Cu(111) at a terrace loading of 1.1 F/nm², etch step *CuF + *F → CuF2(g) (the Cu is an adatom, and takes F from the terrace), 0.88 nm² supercell by RPBE//r²SCAN+rVV10 (remark: not checked against measurements; a higher saddle may lie on the way) -> barrier height 0.21 eV, reverse reaction barrier with the products still adsorbed 0.65 eV
a-Si3N4 surface bearing 4.3 NH2 groups and 4.3 NH groups per nm², reaction N-H* + Mo(PhEt)2 → N-Mo(PhEt)(PhEt·H)* (Mo(PhEt)2 = bis(ethylbenzene)molybdenum), surface cell area 1.16 nm² by rev-vdW-DF2//r²SCAN+rVV10 (remark: r2SCAN+rVV10 missed its lab check on barriers; a lower path may exist; crowded by its periodic images; its edge-sharing tetrahedra may be unusually reactive; one patch of a glass that a learned potential made; the slab has a lower form) -> ΔE‡ (from the adsorbed state) 1.88 eV
amorphous HfO2 with 6.7 OH per 100 Å² of surface, reaction O-H* + Hf(NEtMe)4 → O-Hf(NEtMe)3* + HNEtMe (Hf(NEtMe)4 = tetrakis(ethylmethylamido)hafnium) at a full inhibitor layer of trimethoxy(propyl)silane (bound by Si(nPr)(OMe)3 + H* → SiC5H13O2* + CH4O; 2.5 per nm²), less one molecule per cell,, surface cell area 1.19 nm² by optB88-vdW//r²SCAN+rVV10 (remark: not checked against measurements; crowded by its periodic images; one patch of a glass that a learned potential made) -> ΔE‡ (from the adsorbed state) 1.31 eV
amorphous SiO2 with 4.1×10¹⁴ OH/cm², reaction O-H* + SiMe3(NC4H8) → O-SiMe2(NC4H8)* + CH4 (first ligand exchange), 1.45 nm² supercell by RPBE//r²SCAN+rVV10 (remark: r2SCAN+rVV10 missed its lab check on barriers; a barrierless path may exist; one patch of a glass that a learned potential made; the reference surface relaxed to a lower form) -> transition-state energy relative to the adsorbed state 1.84 eV, ETS relative to separated reactants 1.72 eV, reverse activation barrier measured from the adsorbed final state 2.76 eV
H-covered Si(001)-2×1 with rebonded SB steps, reaction PH3(g) + H* → PH2* + H2(g) (exchange with a surface group; the two bonds swap partners) at a surface Si atom that is rebonded to a step, 4.73 nm² supercell by RPBE//r²SCAN+rVV10 (remark: not checked against measurements) -> transition-state energy relative to the adsorbed state 2.07 eV, ETS relative to separated reactants 2.26 eV, reverse activation barrier measured from the adsorbed final state 2.29 eV, Ea,overall incl. desorption (largest energy increase from any state to a later one) 2.26 eV
Si(001)-(2×1):H, reaction SnCl2(g) + H* → SnHCl2* (insertion in a surface bond) at a surface Ge atom next to Si, cell area 2.36 nm² by r²SCAN+rVV10 (remark: not checked against measurements) -> transition-state energy above the adsorbed reactants 1.44 eV, TS energy relative to isolated reactants 0.76 eV, Ea (reverse) 1.46 eV, effective activation barrier E_eff (maximum height of any state above any preceding state) 1.44 eV
HfF4(100), ligand transfer F* + SiCl2(CH3)2 → Cl* + SiFCl(CH3)2, which hands Cl to a top Hf atom (originally bonded to 6 F), 1.52 nm² cell by rev-vdW-DF2//r²SCAN+rVV10 (remark: r2SCAN+rVV10 missed its lab check on barriers) -> ΔE‡ relative to the adsorbed state 0.96 eV, transition state energy with respect to the separated reactants 0.23 eV, reverse reaction barrier with the products still adsorbed 0.89 eV, Ea,overall (largest rise from any state to a later one, incl. desorption) 0.96 eV
OH-terminated amorphous Al2O3 (7.2 groups/nm²) bearing O-Ru(PhEt)(Et-chd·H)* formed from Ru(PhEt)(Et-chd) and O-H*, reaction Ru(PhEt)(Et-chd·H)* + H2 → RuH(PhEt)(Et-chd·H)* + H* (with that H on an atom that held the fragment), surface cell area 1.11 nm² by HSE06-D3(BJ)//r²SCAN+rVV10 (remark: not checked against measurements; a lower path may exist; one patch of a glass that a learned potential made; the adsorbed and transition states count from slightly different forms of the surface; the reference surface relaxed to a lower form; the slab has a lower form; the surface rearranged as it relaxed) -> ΔE‡ (from the adsorbed state) 0.80 eV
H-passivated Si0.75Ge0.25(001)-2×1, except at the reaction site, pseudomorphic to Si with −1.0% in-plane strain, reaction B2H6(g) → BH3* + BH3(g) (dissociative adsorption) at the two atoms of one dimer (bare Ge and bare Ge), 2.36 nm² supercell by HSE06-D3(BJ)//r²SCAN+rVV10 with a ωB97M-V cluster correction (remark: r2SCAN+rVV10 missed its lab check on barriers; one random arrangement of the alloy; the products lie above the transition state; the saddle covers only part of the step) -> transition-state energy relative to the adsorbed state 0.61 eV, ETS relative to separated reactants 0.26 eV, Ea,overall incl. desorption (largest energy increase from any state to a later one) 0.80 eV
Ge(001)-(2×1):Cl, reaction H2(g) + Cl* → H* + HCl(g) (exchange with a surface group; the two bonds swap partners) at a surface Ge atom, 2.56 nm² supercell by r²SCAN+rVV10 (remark: not checked against measurements) -> transition-state energy relative to the adsorbed state 1.69 eV, ETS relative to separated reactants 1.66 eV, reverse activation barrier measured from the adsorbed final state 1.24 eV
bare TiN(100) slab, reaction [C5H7O2]* + TiCl4 → Cl* + [C5H7O2]TiCl3* at a full inhibitor layer of acetylacetone (enol) (bound by Hacac → C5H7O2* + ½ H2; 3.4 per nm²), less one molecule per cell,, surface cell area 1.78 nm² by rev-vdW-DF2//r²SCAN+rVV10 (remark: not checked against measurements; from a constrained structure, not a true saddle; the adsorbed precursor is ionized, so this holds only at about one per cell) -> ΔE‡ (from the adsorbed state) 0.37 eV
clean GaN(10-10), reaction C3H8(g) → CH(CH3)2* + H* (dissociative adsorption; CH(CH3)2 goes to the Ga atom and H to the N atom) at two bonded surface atoms (bare Ga and bare N), 1.32 nm² cell by RPBE//r²SCAN+rVV10 (remark: r2SCAN+rVV10 missed its lab check on barriers) -> transition-state energy relative to the adsorbed state 1.19 eV, ETS relative to separated reactants 1.47 eV, energy barrier of the reverse step 2.32 eV, ΔE‡_overall, largest rise from any state to a subsequent one 1.47 eV